{"compound": "ordered GaP0.2As0.8", "space_group": "R-3m", "system": "on the lattice of In5PAs4", "method": "r²SCAN", "average nearest-neighbour interatomic distance [Å]": 2.592, "⟨d⟩ from the Ga site to its 6 NNs [Å]": 2.858}
{"compound": "Fr2AgBr6", "space_group": "Fm-3m", "method": "r²SCAN", "density of electronic states g(E) within roughly 0.2 eV on either side of the Fermi level [states/eV per atom]": 0.441}
{"compound": "Hf3FeCo2", "space_group": "P-3m1", "method": "r²SCAN", "density of electronic states g(E) within roughly 0.4 eV on either side of the Fermi level [states/eV per atom]": 0.434, "spin polarization near EF [%]": 56.23, "largest single-site spin moment (m_max) [Bohr magnetons]": 1.308}
{"compound": "BaPt3Cu2", "space_group": "P6/mmm", "method": "HSE", "B0 [GPa]": 129}